Calculated properties

SrB2O4 (Cccm), on the lattice of CaB2O4; r2SCAN-L; calculated minimum vertical band gap 5.930 eV
CuLiRbP (P21/m); HSE06 hybrid DFT; calculated minimum vertical band gap 1.675 eV; hole eff. mass (directional harmonic avg.) 0.385 m0
Rb3TaTe4 (I-43m); DSH; calculated minimum vertical band gap 2.744 eV
Bi4SeSTe4 (Pm); HSE06+D3; calculated minimum vertical band gap 1.065 eV; hole eff. mass (directional harmonic avg.) 0.311 m0
B6P5Sb (Cm); CAM-B3LYP; calculated minimum vertical band gap 4.490 eV
YI3 (P63/m), with the lattice vectors of NpI3; HSE06 hybrid DFT; calculated minimum vertical band gap 3.090 eV
C6H5N3OTe (P21), at p = 6 GPa; HSE06+D3(BJ); calculated minimum vertical band gap 2.323 eV
AlSeCl (Pmmn), at p = 0.5 GPa; TASK; calculated minimum vertical band gap 2.804 eV
NSe2 (Im-3); HSE06+D3(BJ); calculated minimum vertical band gap 0.636 eV
Na2BaGeSSe3 (Cm), +1% biaxial strain parallel to (001); HSE06 hybrid DFT; calculated minimum vertical band gap 2.789 eV; hole eff. mass (directional harmonic avg.) 1.004 m0; strain energy per atom 0.935 meV/atom; average in-plane stress (σxx + σyy)/2 (tensile > 0) 0.502 GPa
SnCl3Br (Pmn21), at 1 GPa; r2SCAN meta-GGA; calculated minimum vertical band gap 3.514 eV
ZnPb3Te4 (R-3m), with the lattice vectors of Pb3CdTe4; HSE06 hybrid DFT; calculated minimum vertical band gap 0.988 eV
Zn4TeSSe2 (Cm), ε_[010] = +2.4%, uniaxial; HSE06@PBE; calculated minimum vertical band gap 1.865 eV
Tl2O6BrCl (R3m); HSE06 hybrid DFT; calculated minimum vertical band gap 5.475 eV; shear modulus (VRH average) 6.78 GPa; modulus of elasticity (Hill average) 17.22 GPa; elastic constant C11 32.29 GPa; elastic constant C12 13.94 GPa; elastic constant C13 8.60 GPa
Pb2CdSnS4 (R-3m); HISS; calculated minimum vertical band gap 0.950 eV; hole eff. mass (directional harmonic avg.) 0.301 m0
ordered Zr0.5Ti0.5S2 (P2/m), -1.5% biaxial strain parallel to (100); M08-SO; calculated minimum vertical band gap 3.487 eV
C3H5N3O4 (Cc), at p = 3 GPa; PBEsol+D3(BJ); calculated minimum vertical band gap 3.595 eV
RbBrI6 (R-3m); r2SCAN meta-GGA; calculated minimum vertical band gap 1.501 eV
ScKS2 (C2); r2SCAN meta-GGA; calculated minimum vertical band gap 3.051 eV
C6H8O4 (P1), at p = 4 GPa; DFT-LDA; calculated minimum vertical band gap 3.096 eV
P2S3 (Pnma); CAM-B3LYP; calculated minimum vertical band gap 3.931 eV; median optical transition energy 6.623 eV
ZnCd5S3Se3 (P3m1), (10-10) in-plane biaxial strain of -2.25%, no out-of-plane cell relaxation; r2SCAN meta-GGA; calculated minimum vertical band gap 1.240 eV
Zr4N2O5 (I4cm); HSE06 hybrid DFT; calculated minimum vertical band gap 3.776 eV; hole eff. mass (directional harmonic avg.) 1.585 m0
LiCsTeBr4Cl2 (C2), at p = 8 GPa; evGW0@r2SCAN; calculated minimum vertical band gap 3.739 eV